With transition-state theory on ωB97M-V//r2SCAN+rVV10, we obtain for the reaction O-H* + Ru(EtCp)2 → O-Ru(EtCp)* + EtCpH (Ru(EtCp)2 = bis(ethylcyclopentadienyl)ruthenium) at a full inhibitor layer of bis(dimethylamino)dimethylsilane (bound by SiMe2(NMe2)2 + H* → SiC4H12N* + C2H7N; 2.0 per nm²), less one molecule per cell, on β-Si$_{3}$N$_{4}$(0001) surface with OH and NH densities of 6.0 and 6.0 nm⁻², respectively (1.50 nm² cell, gas at 10 Pa) (remark: not checked against measurements; the slab has a lower form; with estimated vibrations) a −k$_{B}$ d ln k$_{des}$/d(1/T) of the gaseous product at 250 °C of 1.46 eV and a log10(k$_{des}$/s⁻¹) of the gaseous product at 250 °C of 5.6. With transition-state theory on rev-vdW-DF2//r2SCAN+rVV10, we obtain for the reaction C3H9OSi* + H* → C3H10OSi at a full inhibitor layer of (diethylamino)trimethylsilane (bound by SiMe3(NEt2) + H* → SiC3H9* + C4H11N; 2.8 per nm²) on OH-terminated amorphous SiO$_{2}$ (4.1 OH nm⁻²) (1.45 nm² cell) (remark: r2SCAN+rVV10 missed its lab check on layers' densities and losses; one patch of a glass that a learned potential made; the slab has a lower form; with estimated vibrations) a −k$_{B}$ d ln k$_{des}$/d(1/T) of the gaseous product at 250 °C of 0.51 eV and a log10(k$_{des}$/s⁻¹) of the gaseous product at 250 °C of 12.6. Calculations on the reaction O-H* + Hf(MeCp)2Me(OMe) → O-Hf(MeCp)2Me* + MeOH (Hf(MeCp)2Me(OMe) = methoxo(methyl)bis(methylcyclopentadienyl)hafnium) at a full inhibitor layer of bis(dimethylamino)dimethylsilane (bound by SiMe2(NMe2)2 + H* → SiC4H12N* + C2H7N; 1.7 per nm²) on OH-terminated amorphous HfO$_{2}$ (6.7 OH nm⁻²) (1.19 nm² cell, gas at 10 Pa) with transition-state theory on optB88-vdW//r2SCAN+rVV10 (remark: not checked against measurements; a product has no bond to the surface, and might desorb; a surface atom is drawn up, over an unknown barrier; one patch of a glass that a learned potential made; with estimated vibrations) yield a −k$_{B}$ d ln k$_{des}$/d(1/T) of the gaseous product at 250 °C of 0.90 eV and a log10(k$_{des}$/s⁻¹) of the gaseous product at 250 °C of 7.0. With transition-state theory on ωB97M-V//r2SCAN+rVV10, we obtain for the reaction Ru(tmm)(CO)3 → Ru(tmm)(CO)2* + CO (Ru(tmm)(CO)3 = tricarbonyl(trimethylenemethane)ruthenium) at a full inhibitor layer of trimethoxy(propyl)silane (bound by Si(nPr)(OMe)3 + H* → SiC5H13O2* + CH4O; 1.6 per nm²) on OH-terminated amorphous Ta$_{2}$O$_{5}$ (4.7 OH nm⁻²) (1.27 nm² cell, gas at 10 Pa) (remark: not checked against measurements; one patch of a glass that a learned potential made; the slab has a lower form; with estimated vibrations) a −k$_{B}$ d ln k$_{des}$/d(1/T) of the gaseous product at 250 °C of 0.24 eV and a log10(k$_{des}$/s⁻¹) of the gaseous product at 250 °C of 12.1.